We ran r²SCAN+rVV10 on CuBiI4 (Imma) and found that its calculated density is 5.87 g/cm3, its energy relative to competing phases is 57 meV per atom and its cohesive energy (E_coh) is 2.43 eV atom⁻¹.
We ran DFT (r2SCAN) on BeMo3 (Cmcm) and found that its magnetization M is 0.00 μB/atom.
Measurements on SnSe (Pnma) find a formation enthalpy of -88.7 kJ/mol (298.15 K). When rock-salt tin monoselenide (Fm-3m) is calculated with DFT (r2SCAN), the ΔH_f is -0.41 eV atom⁻¹.
When ZnAgCsF5 (C2/c) is calculated with DFT (r2SCAN), the magnetization M is 0.00 μB/atom.